Simulation summary

The band of the bend of OH bonded to B (mixed with the Si-O stretch of O bonded to B and Si; B-O stretch of O bonded to B and Si; the highest in wavenumber of 3 such; one mode per cell) at the reacting site before the step B-O-H* + Hf(NMe2)4 → B-O-Hf(NMe2)3* + HNMe2 (earlier: BCl3 binds at O-H and loses Cl as HCl, then H2O replaces the grafted group's Cl with OH, releasing HCl (twice)) on Q³ α-cristobalite SiO2(101) surface (4.9 SiOH nm⁻²) (computational cell 1.6 nm² in area) was studied in r²SCAN+rVV10 (remark: not checked against measurements), where its surface-normal component of the infrared intensity per cell equals 64 km/mol. The band of the rock of CH3 bonded to Al (mixed with the antisymmetric Al-O stretch of O bonded to three Al; bend of OH bonded to two Al; the highest in wavenumber of 3 such; one mode per cell) at the reacting site after the step O-SiMe3* + Al2Me6 → O-Al2Me5* + SiMe4 (earlier: SiMe3(NMe2) binds at O-H and loses NMe2 as HNMe2) on hydroxyl-covered (0001) face of alpha-Al2O3 with 15.3 bridged OH groups/nm² (computational cell 1.4 nm² in area) was studied in PBEsol (remark: not checked against measurements; the product may have lower forms; rough, from few k-points), where its infrared band strength per cell, summed over the two in-plane axes equals 140 km/mol. Within rev-vdW-DF2, the band of the bend of SiH bonded to three Si (4 modes per cell) beside the reacting site before the step Ga(CH3)3(g) → Ga(CH3)2* + CH3* (at two bonded surface atoms (bare Si and bare Si)) on otherwise hydrogen-covered silicon (110) face (computational cell 1.3 nm² in area) (remark: not checked against measurements) is found to have a surface-normal component of the infrared intensity per cell of 1.9 km/mol. The band of the symmetric Si-N stretch of NH bonded to two Si (mixed with the rock of CH3 bonded to Si; symmetric Si-C stretch of CH3 bonded to Si; one mode per cell) at the reacting site after the step N-H* + SiMe3Cl → N-SiMe2Cl* + CH4 on β-Si3N4(0001) covered with NH2 (6.0 nm⁻²) and NH (6.0 nm⁻²) (computational cell 1.5 nm² in area) was studied in PBEsol (remark: not checked against measurements; the product may have lower forms; less sure, as it couples to atoms that were held), where its surface-normal component of the infrared intensity per cell equals 1.6 km/mol. Within rev-vdW-DF2, the band of the Si-C stretch of CH3 bonded to Si (one mode per cell) at the reacting site before the step Cl* + SiMe3* → SiMe3Cl (earlier: SiMe3Cl dissociates at its bond to Cl) on Ru(0001) (clean) (computational cell 1.0 nm² in area) (remark: not checked against measurements) is found to have a surface-normal component of the infrared intensity per cell of 1.7 km/mol. Within r²SCAN+rVV10, the band of the symmetric Si-Cl stretch of Cl bonded to Si (mixed with the Hf-O stretch of O bonded to Hf and Si; Si-Si stretch of Si bonded to three Cl and Si; the higher in wavenumber of 2 such; one mode per cell) at the reacting site after the step O-H* + Si2Cl6 → O-Si(SiCl3)Cl2* + HCl (SiCl3 = trichlorosilyl) on hydroxylated (-111) face of monoclinic-phase HfO2 with singly coordinated OH at 2.3 nm⁻² and bridging OH at 2.3 nm⁻² (computational cell 1.3 nm² in area) (remark: not checked against measurements; the product may have lower forms) is found to have a surface-normal component of the infrared intensity per cell of 96 km/mol. Within PBEsol, the band of the La-O stretch of O bonded to Hf and two La (mixed with the Hf-Cl stretch of Cl bonded to Hf; one mode per cell) at the reacting site after the step HfCl4 → HfCl3* + Cl* on bare La2O3(0001) in its hexagonal phase (computational cell 1.2 nm² in area) (remark: not checked against measurements; other bonds also changed, which the equation doesn't show; the product may have lower forms; less sure, as it couples to atoms that were held) is found to have a surface-normal component of the infrared intensity per cell of 0.6 km/mol. The band of the symmetric Ru-C stretch of CH bonded to two C and Ru (one mode per cell) at the reacting site after the step RuCp2 → Ru(C5H5)* + C5H5* on Al(111) (clean) (computational cell 1.1 nm² in area) was studied in PBEsol (remark: not checked against measurements; the product may have lower forms), where its surface-normal component of the infrared intensity per cell equals 0.2 km/mol. The band of the C-C stretch of CH2 bonded to C and two Mo (mixed with the wag of CH2 bonded to C and two Mo; one mode per cell) at the reacting site after the step Et* → CH2=CH2* + H* (earlier: Et is adsorbed alone) on Mo(110) (clean) (computational cell 1.1 nm² in area) was studied in PBEsol (remark: not checked against measurements; the product may have lower forms), where its surface-normal component of the infrared intensity per cell equals 1.0 km/mol. Within r²SCAN+rVV10, the band of the bend of GeH bonded to Ge and two Si (2 modes per cell) at the reacting site after the step O-H* + SiMe3(NMe2) → O-SiMe3* + HNMe2 on Si0.5Ge0.5(100), with OH on each dimer's Si and H on its Ge, on alternate sides of the row (1.2 nm² cell) (remark: not checked against measurements; one random arrangement of the alloy; the product may have lower forms) is found to have a surface-normal component of the infrared intensity per cell of 0.5 km/mol. The band of the O-H stretch of OH bonded to Ga and Hf (one mode per cell) at the reacting site after the step O-H* + HfCl4 → O-HfCl3* + HCl on amorphous InGaZnO4 surface with 6.9 OH groups per nm² (computational cell 1.2 nm² in area) was studied in r²SCAN+rVV10 (remark: not checked against measurements; one small patch, and a learned potential made the glass; the product may have lower forms), where its surface-normal component of the infrared intensity per cell equals 15 km/mol. Within PBEsol, the band of the skeletal bend at N bonded to two C and two Ir (mixed with the skeletal bend at Ir bonded to 9 Ir and N; antisymmetric Ir-N stretch of N bonded to two C and two Ir; the 2nd highest in wavenumber of 3 such; one mode per cell) at the reacting site after the step Hf(NMe2)4 → Hf(NMe2)3* + NMe2* on Ir(111) (clean) (computational cell 1.0 nm² in area) (remark: not checked against measurements; the product may have lower forms) is found to have a surface-normal component of the infrared intensity per cell of 0.0 km/mol. Within rev-vdW-DF2, the band of the W-O stretch of O bonded to C and W (mixed with the symmetric W-C stretch of C bonded to O, Ru and two W; one mode per cell) at the reacting site after the step Ru(dmbd)(CO)3 → Ru(dmbd)(CO)2* + CO* (dmbd = 2,3-dimethylbutadiene) on W(110) (clean) (computational cell 1.1 nm² in area) (remark: not checked against measurements; the product may have lower forms) is found to have a surface-normal component of the infrared intensity per cell of 0.1 km/mol. The band of the skeletal bend at N bonded to two C and Hf (mixed with the skeletal bend at Hf bonded to Ge and three N; the higher in wavenumber of 2 such; one mode per cell) at the reacting site after the step Ge-H* + Hf(NEtMe)4 → Ge-Hf(NEtMe)3* + HNEtMe on H/Ge(100)-(2×1) at 1 ML coverage (one H on each dimerized Ge) (computational cell 1.3 nm² in area) was studied in PBEsol (remark: not checked against measurements; the product may have lower forms; rough, from few k-points), where its infrared band strength per cell, summed over the two in-plane axes equals 2.4 km/mol. The band of the antisymmetric C-H stretch of CH3 bonded to Si (6 modes per cell) at the reacting site after the step SiMe3(NMe2) → SiMe3* + NMe2* on Cu(111) (clean) (computational cell 0.9 nm² in area) was studied in PBEsol (remark: not checked against measurements; the product may have lower forms), where its surface-normal component of the infrared intensity per cell equals 13 km/mol. Within PBEsol, the band of the antisymmetric deformation of CH3 bonded to Si (6 modes per cell) at the reacting site after the step O-H* + SiMe3(NMe2) → O-SiMe3* + HNMe2 on hydroxylated m-ZrO2(001) with 7.5 bridging OH/nm² (computational cell 1.1 nm² in area) (remark: not checked against measurements; the product may have lower forms) is found to have a surface-normal component of the infrared intensity per cell of 8.3 km/mol.